DFT results

| Compound | Space group | Case | Method | Energy relative to the Cm order with 71% unlike pairs [meV/atom] |
|---|---|---|---|---|
| monoclinic AlAgMgSe3 | Cm | Cm-type order, 57% pairs of dissimilar atoms | HSE06 hybrid DFT | 67.36 |